1. Hf3Rh2In3 (P-62m, no. 189): r2SCAN DOS at EF with SOC 0.38 per eV per atom